First-principles data

formula	method	remark	result
the reaction MoCp(CO)2(NO)* + O* → MoCp(CO)(NO)* + CO2* on Mo(321)	harmonic transition-state theory on RPBE//rev-vdW-DF2	only an estimate, as no saddle converged; further bonds break past the saddle	log10 of the site-normalized forward rate constant in s⁻¹ at unit coverages, 200 °C -11.1; log10 of the site-normalized forward rate constant in s⁻¹ at unit coverages, 300 °C -6.5; log10 of the site-normalized forward rate constant in s⁻¹ at unit coverages, 400 °C -3.2; log10 of the backward rate constant in site⁻¹ s⁻¹ at 300 °C and unit coverages 1.4
transfer of one nitrogen atom from adsorbed MoN(CO) to the Mo/N-terminated β-Mo$_2$N(001) surface to leave adsorbed Mo(CO)	harmonic transition-state theory on rev-vdW-DF2	this method missed its lab check on barriers; the saddle has no imaginary mode on a rigid slab	log₁₀ of the forward rate constant k$_f$ (s⁻¹) at 200 °C 5.5; log₁₀ of the forward rate constant k$_f$ (s⁻¹) at 300 °C 6.7; log₁₀ of the forward rate constant k$_f$ (s⁻¹) at 400 °C 7.5; log10 of the backward rate constant in site⁻¹ s⁻¹ at 300 °C and unit coverages 7.8